Computed values

Ge3Si5 in P3m1, neutral Si vacancy (site 4 of 5), 32-atom cell by DFT-r2SCAN (remark: doubtful) -> total spin moment per cell 0.111 Bohr magnetons, largest single-site spin moment (m_max) 0.021 Bohr magnetons
HfTiGe₂Si₂ in F222, No. 22, (110) surface, film 6.5 angstroms in thickness by optB88-vdW (remark: doubtful: it includes the strain energy of another functional's geometry) -> surface energy σ 1.58 J/m2
alpha-WO₃ in P4/ncc, No. 130, nitrogen substitutional on oxygen (N_O) (next to 1 W), dopant: N, 8.33% by r2SCANh (remark: doubtful) -> calculated largest Eg near the Fermi energy 0.670 eV; vs expt.: WO3 (P21/c): band gap = 2.7 eV (n-type)
Mg₂Pd₃O₈ in P6₃mc, No. 186, gold substitutional on palladium (Au_Pd), 1 out of 6 by DFT-PBEsol -> cell parameter a 6.145 Å, c 9.005 Å, avg. dopant–NN distance (6 neighbors) 2.113 Å, relative variation of the volume per atom 1.332 %
K₃BaSe₂Cl in P4/mmm, No. 123, neutral native potassium interstitial (Kᵢ), 28-atom simulation cell by DFT-HSE06 (remark: doubtful) -> total spin moment per cell 1 Bohr magnetons
InGaO₂ in R3m, No. 160, 2D sheet, 3L by PBE+D3(BJ) -> calculated energy band gap 0.00 eV
Ta₃Nb₃C₅N in Pm, No. 6 by DFT-r2SCAN -> average distance from N to its 5 nearest neighbors 2.193 Å, average distance from C to its 5 nearest neighbors 2.187 Å
PtNi3, (111) film, about 8 Å thick, with Fe for the outermost Pt by DFT-PBEsol -> calculated energy band gap 0.00 eV
Na₂SeO₄ in Fddd, No. 70, (010) surface, film 7.8 angstroms in thickness by DFT-r2SCAN -> surface energy σ 0.46 J/m2
Ge₃Si₃N₈ in P6̄, No. 174, indium substitutional on germanium (In_Ge), 1 out of 6 by DFT-PBE -> calculated largest Eg near the Fermi energy 2.733 eV, calculated electronic gap between occupied and empty levels 0.000 eV
Ni₂In₃ in P3̄m1, No. 164, neutral indium monovacancy (V_In) (6-fold site), 30-atom simulation cell by DFT-PBE -> density of states N(E) averaged over approximately EF ± 0.4 eV 0.427 states/eV per atom
ScCoSi in Pnma, No. 62, (010) surface, film 7.9 angstroms in thickness by DFT-r2SCAN (remark: doubtful: it includes the strain energy of another functional's geometry) -> surface energy σ 2.28 J/m2
AgCuIn₄ in I422, No. 97 by MACE-MPA-0 (machine-learned potential) -> wavenumber of the lowest-lying optical phonon at the Brillouin zone centre (negative if imaginary) 50.50 cm⁻¹
FeCoB in Fmmm, No. 69, (110) surface, film 5.3 angstroms in thickness by DFT-PBEsol -> density of states N(E) averaged over approximately EF ± 0.2 eV 0.905 states/eV per atom, spin polarization near EF -43.19 %, largest single-site spin moment (m_max) 2.680 Bohr magnetons
YSc2In2N5 in C2/m, (110) surface, 9.4 Å film by DFT-PBE -> IP 3.97 eV
rutile-type SiO₂, (001) surface, film 5.4 angstroms in thickness by r2SCAN+D3(BJ)-ATM -> surface energy σ 1.21 J/m2; vs expt.: SiO2 (amorphous): mean surface energy = 0.259 J/m² (296 K, surface enthalpy, dried precipitated silica gel, heat of solution calorimetry)
MgHgIn₄S₈ in F4̄3m, No. 216 by DFT-PBEsol -> polycrystalline longitudinal sound velocity 4.539 km s⁻¹, transverse sound velocity vt of the polycrystalline aggregate 2.162 km s⁻¹, Debye temperature from elastic wave velocities 256.0 K
HfPtGe2 in Pmn21, (100) surface, 3.9 Å film by DFT-PBE -> nearest-neighbor distance averaged over all atoms 2.557 Å, film thickness measured between the outermost atomic centers 2.212 Å, minimum nearest-neighbour distance 2.486 Å
WMoO₆ in P4mm, No. 99, neutral molybdenum monovacancy (V_Mo), 32-atom simulation cell by DFT (LDA) (remark: doubtful: the moment doesn't fit the electron count, so bands are partly filled on this k-mesh) -> total spin moment per cell 0.815 Bohr magnetons, largest single-site spin moment (m_max) 0.147 Bohr magnetons
BaTlSiH in P3m1, No. 156, (112̄0) surface, film 4.5 angstroms in thickness by DFT (LDA) -> electron affinity 3.58 eV
Mn₂STe in R3m, No. 160 by DFT-PBE -> heat of formation -0.24 eV per atom
Mg₄SnSiO₈ in F4̄3m, No. 216, neutral tin antisite on the magnesium site (Sn_Mg), 28-atom simulation cell by DFT-r2SCAN -> calculated largest Eg near the Fermi energy 1.747 eV, calculated electronic gap between occupied and empty levels 0.823 eV
Ta₂NbN₃ in P3, No. 143, neutral niobium monovacancy (V_Nb) (3-fold site), 36-atom host supercell, chemical potentials taken from the elemental phases by DFT-PBEsol -> formation enthalpy 4.79 eV
HfSn₂S₅Se, 2D sheet by DFT-PBEsol -> IP 6.18 eV